DFT results

formula; symmetry; method; remark; result
ordered Hf0.5Zr0.5O2; Pc; PBEsol; -; CBM effective mass 2.05 m0
TeSe5; C2; PBEsol; doubtful: the gap is so narrow that the bands may be crossed or inverted; theoretical band gap 0.14 eV